{"compound": "amorphous In-Ga-Zn-O (In:Ga:Zn = 4:1:1)", "system": "O atom (bonded to 1 In, 1 Ga and 1 Zn; 3.00 Å from the defect) at interstitial H (charge +1; as a hydroxyl; nearest metals Ga at 2.4 Å, In at 2.7 Å, In at 2.7 Å, Ga at 2.9 Å and Ga at 3.1 Å)", "method": "LAK on r2SCAN geometries", "remark": "such values missed their lab check; a learned potential made the glass", "C_Q(¹⁷O) [MHz]": 5.01}
{"compound": "InGaZnO4 (amorphous, low density, 5.53 g/cm³)", "system": "O atom (bonded to 3 In and 1 Ga at 1.81 to 2.38 Å), sample 3, generated by quenching, no defect introduced", "method": "HSE06 on r2SCAN geometries", "remark": "such values missed their lab check; a learned potential made the glass", "C_Q(¹⁷O) [MHz]": -3.85}
{"compound": "amorphous In-Ga oxide (In:Ga = 1:2)", "system": "O atom (bonded to 2 In and 1 Ga at 1.86 to 2.15 Å), defect-free, quenched sample 2", "method": "r2SCAN", "remark": "such values missed their lab check; a learned potential made the glass", "C_Q(¹⁷O) [MHz]": 4.30, "asymmetry parameter of the nuclear quadrupole interaction": 0.67}
{"compound": "amorphous gallium-zinc oxide (1:1 Ga:Zn)", "system": "O atom (bonded to 2 Ga and 1 Zn; 2.13 Å from the defect) at an O vacancy holding two H (charge +2; as one H on metal and a hydroxyl; the missing O was bonded to 2 Ga and 2 Zn; nearest metals Ga at 1.8 Å, Zn at 2.6 Å, Zn at 2.9 Å, Ga at 3.0 Å and Zn at 3.1 Å)", "method": "HSE06 on r2SCAN geometries", "remark": "such values missed their lab check; a learned potential made the glass", "C_Q(¹⁷O) [MHz]": 4.22}
{"compound": "amorphous In-Ga-Zn-O (In:Ga:Zn = 2:1:2)", "system": "O atom (bonded to 3 In and 1 Zn; 2.96 Å from the defect) at an O vacancy holding one H (charge +1; as H on metal; the missing O was bonded to 2 In and 2 Zn; nearest metals In at 2.1 Å, In at 2.3 Å, Zn at 2.5 Å, Zn at 3.1 Å and In at 3.7 Å)", "method": "HSE06 on r2SCAN geometries", "remark": "such values missed their lab check; a learned potential made the glass", "C_Q(¹⁷O) [MHz]": -3.47}
{"compound": "amorphous In-Ga-Zn oxide (In:Ga:Zn = 2:1:1)", "system": "O atom (bonded to 1 In and 3 Zn; 2.79 Å from the defect) at an O vacancy holding two H (charge +2; as one H on metal and a hydroxyl; the missing O was bonded to 1 In, 1 Ga and 1 Zn; nearest metals Ga at 1.8 Å, Zn at 2.1 Å, In at 2.1 Å, Ga at 3.0 Å and Zn at 3.6 Å)", "method": "LAK on r2SCAN geometries", "remark": "such values missed their lab check; a learned potential made the glass; includes a lasting rearrangement of the glass", "C_Q(¹⁷O) [MHz]": 2.18}
{"compound": "amorphous In-Ga-Zn oxide (In:Ga:Zn = 1:1:2)", "system": "O atom (bonded to 2 In and 1 Zn at 1.93 to 2.17 Å), defect-free, quenched sample 2", "method": "r2SCAN with semicore states", "remark": "such values missed their lab check; a learned potential made the glass", "C_Q(¹⁷O) [MHz]": 6.29}
{"compound": "amorphous In-Ga-Zn-O (In:Ga:Zn = 5:1:6)", "system": "O atom (bonded to 2 Ga and 1 Zn; 3.68 Å from the defect) at interstitial H (charge +1; as a hydroxyl; nearest metals Zn at 2.6 Å, Ga at 2.7 Å, Zn at 2.8 Å, Zn at 2.8 Å and In at 2.9 Å)", "method": "HSE06 on r2SCAN geometries", "remark": "such values missed their lab check; a learned potential made the glass", "C_Q(¹⁷O) [MHz]": 5.24}
{"compound": "amorphous indium-gallium oxide (3:1 In:Ga)", "system": "O atom (bonded to 2 In and 1 Ga; 3.54 Å from the defect) at interstitial H (charge -1; as a hydroxyl; nearest metals Ga at 2.4 Å, Ga at 2.5 Å, In at 2.7 Å, Ga at 2.8 Å and In at 3.0 Å)", "method": "LAK on r2SCAN geometries", "remark": "such values missed their lab check; a learned potential made the glass; it may ionize in a larger cell; metals trap two of the electrons, and in HSE06 such forms are almost never as stable as charge +1; includes a lasting rearrangement of the glass", "C_Q(¹⁷O) [MHz]": 4.72}
{"compound": "amorphous In-Ga-Zn-O (In:Ga:Zn = 1:3:2)", "system": "O atom (bonded to 2 Ga and 1 Zn; 2.63 Å from the defect) at an O vacancy (charge +2; the missing O was bonded to 2 In, 1 Ga and 1 Zn; nearest metals In at 2.1 Å, Ga at 2.2 Å, Zn at 2.5 Å, Zn at 3.6 Å and In at 3.6 Å)", "method": "LAK on r2SCAN geometries", "remark": "such values missed their lab check; a learned potential made the glass", "C_Q(¹⁷O) [MHz]": -2.98}
{"compound": "amorphous indium-gallium oxide (2:1 In:Ga)", "system": "O atom (bonded to 3 In and 1 Ga; 3.55 Å from the defect) at interstitial H (charge +1; as a hydroxyl; nearest metals Ga at 2.4 Å, In at 2.7 Å, Ga at 2.8 Å, Ga at 3.0 Å and In at 3.2 Å)", "method": "HSE06 on r2SCAN geometries", "remark": "such values missed their lab check; a learned potential made the glass", "C_Q(¹⁷O) [MHz]": -3.36}
{"compound": "amorphous gallium-zinc oxide (1:2 Ga:Zn)", "system": "O atom (bonded to 1 Ga and 3 Zn; 3.70 Å from the defect) at an O vacancy (charge +2; the missing O was bonded to 1 Ga and 2 Zn; nearest metals Zn at 2.1 Å, Ga at 2.5 Å, Zn at 2.5 Å, Ga at 2.6 Å and Ga at 3.7 Å)", "method": "LAK on r2SCAN geometries", "remark": "such values missed their lab check; a learned potential made the glass; the sign means little, as η is near 1", "C_Q(¹⁷O) [MHz]": -2.17}
{"compound": "amorphous In-Ga-Zn oxide (In:Ga:Zn = 1:2:1)", "system": "O atom (bonded to 2 In and 1 Ga; 3.45 Å from the defect) at an O vacancy holding two H (charge +2; as one H on metal and a hydroxyl; the missing O was bonded to 2 In, 1 Ga and 1 Zn; nearest metals Zn at 2.0 Å, Ga at 2.1 Å, In at 2.5 Å, In at 2.9 Å and Ga at 3.2 Å)", "method": "LAK on r2SCAN geometries", "remark": "such values missed their lab check; a learned potential made the glass", "C_Q(¹⁷O) [MHz]": 4.53}
{"compound": "amorphous In-Ga-Zn-O (In:Ga:Zn = 5:1:3)", "system": "O atom (bonded to 1 In, 1 Ga and 1 Zn; 3.18 Å from the defect) at interstitial H (charge +1; as a hydroxyl; nearest metals Zn at 2.3 Å, In at 2.6 Å, In at 2.7 Å, In at 2.7 Å and Zn at 3.0 Å)", "method": "HSE06 on r2SCAN geometries", "remark": "such values missed their lab check; a learned potential made the glass", "C_Q(¹⁷O) [MHz]": 5.78}
{"compound": "In2O3 in the amorphous state", "system": "O atom (bonded to 4 In; 2.75 Å from the defect) at an O vacancy (charge 0; the missing O was bonded to 4 In; nearest metals In at 1.8 Å, In at 2.2 Å, In at 2.9 Å, In at 3.0 Å and In at 3.1 Å)", "method": "HSE06 on r2SCAN geometries", "remark": "such values missed their lab check; a learned potential made the glass; it may ionize in a larger cell; includes a lasting rearrangement of the glass", "C_Q(¹⁷O) [MHz]": -1.76}
{"compound": "amorphous indium-zinc oxide (1:3 In:Zn)", "system": "O atom (bonded to 4 Zn; 3.44 Å from the defect) at interstitial H (charge +1; as a hydroxyl; nearest metals Zn at 2.2 Å, Zn at 2.3 Å, In at 2.7 Å, In at 2.8 Å and Zn at 2.9 Å)", "method": "r2SCAN", "remark": "such values missed their lab check; a learned potential made the glass", "C_Q(¹⁷O) [MHz]": 1.97, "asymmetry parameter of the nuclear quadrupole interaction": 0.41}
{"compound": "amorphous In-Ga-Zn-O (In:Ga:Zn = 2:3:1)", "system": "O atom (bonded to 3 In and 1 Zn at 2.00 to 2.23 Å), sample 1, generated by quenching, no defect introduced", "method": "r2SCAN", "remark": "such values missed their lab check; a learned potential made the glass", "C_Q(¹⁷O) [MHz]": 2.46, "asymmetry parameter of the nuclear quadrupole interaction": 0.61}
{"compound": "amorphous indium-gallium oxide (1:1 In:Ga)", "system": "O atom (bonded to 2 In and 1 Ga; 3.29 Å from the defect) at interstitial H (charge -1; as a hydroxyl; nearest metals Ga at 2.5 Å, In at 2.6 Å, In at 2.8 Å, In at 2.9 Å and In at 3.0 Å)", "method": "HSE06 on r2SCAN geometries", "remark": "such values missed their lab check; a learned potential made the glass; metals trap two of the electrons, and in HSE06 such forms are almost never as stable as charge +1; includes a lasting rearrangement of the glass", "C_Q(¹⁷O) [MHz]": 4.78}
{"compound": "amorphous In-Ga-Zn-O (In:Ga:Zn = 2:2:1)", "system": "O atom (bonded to 2 In and 2 Ga at 1.88 to 2.36 Å), sample 6, generated by quenching, no defect introduced", "method": "LAK on r2SCAN geometries", "remark": "such values missed their lab check; a learned potential made the glass", "C_Q(¹⁷O) [MHz]": -3.81}
{"compound": "amorphous In-Ga-Zn-O (In:Ga:Zn = 3:1:2)", "system": "O atom (bonded to 1 In, 1 Ga and 1 Zn; to 2 In, 1 Ga and 1 Zn without the defect; 2.59 Å from the defect) at an O vacancy (charge +2; the missing O was bonded to 1 In, 2 Ga and 1 Zn; nearest metals Zn at 2.0 Å, In at 2.1 Å, Ga at 2.2 Å, Ga at 2.3 Å and In at 3.7 Å)", "method": "LAK on r2SCAN geometries", "remark": "such values missed their lab check; a learned potential made the glass; includes a lasting rearrangement of the glass", "C_Q(¹⁷O) [MHz]": -2.57}
{"compound": "amorphous In-Ga-Zn-O (In:Ga:Zn = 1:1:4)", "system": "O atom (bonded to 3 In and 1 Zn; 3.11 Å from the defect) at an O vacancy holding one H (charge -1; as H on metal; the missing O was bonded to 4 Zn; nearest metals Zn at 1.5 Å, Zn at 1.7 Å, In at 2.1 Å, Zn at 2.7 Å and Zn at 3.3 Å)", "method": "LAK on r2SCAN geometries", "remark": "such values missed their lab check; a learned potential made the glass; it may ionize in a larger cell; metals trap two of the electrons, and in HSE06 such forms are almost never as stable as charge +1", "C_Q(¹⁷O) [MHz]": -2.20}
{"compound": "amorphous indium-zinc oxide (1:5 In:Zn)", "system": "O atom (bonded to 1 In and 3 Zn; 3.91 Å from the defect) at interstitial H (charge -1; as a hydroxyl; nearest metals Zn at 2.3 Å, Zn at 2.3 Å, In at 2.5 Å, Zn at 2.6 Å and Zn at 2.6 Å)", "method": "r2SCAN", "remark": "such values missed their lab check; a learned potential made the glass; it may ionize in a larger cell; metals trap two of the electrons, and in HSE06 such forms are almost never as stable as charge +1; includes a lasting rearrangement of the glass; the sign means little, as η is near 1", "C_Q(¹⁷O) [MHz]": -1.42, "asymmetry parameter of the nuclear quadrupole interaction": 0.98}
{"compound": "amorphous indium-zinc oxide (2:1 In:Zn)", "system": "O atom (neighbours In at 2.12 Å (which has 5 O), In at 2.18 Å (6 O), In at 2.22 Å (5 O), In at 2.23 Å (6 O); 2.38 Å from the defect) at an O vacancy (charge +2; the missing O was bonded to 3 In and 1 Zn; nearest metals Zn at 1.9 Å, In at 2.1 Å, In at 2.4 Å, In at 2.9 Å and In at 3.3 Å)", "method": "LAK on r2SCAN geometries", "remark": "such values missed their lab check; a learned potential made the glass; includes a lasting rearrangement of the glass", "C_Q(¹⁷O) [MHz]": -1.59, "asymmetry parameter of the nuclear quadrupole interaction": 0.56}
{"compound": "amorphous In-Ga-Zn-O (In:Ga:Zn = 4:2:3)", "system": "O atom (bonded to 2 In, 1 Ga and 1 Zn at 1.89 to 2.32 Å), sample 2, generated by quenching, no defect introduced", "method": "r2SCAN", "remark": "such values missed their lab check; a learned potential made the glass", "C_Q(¹⁷O) [MHz]": -3.45, "asymmetry parameter of the nuclear quadrupole interaction": 0.50}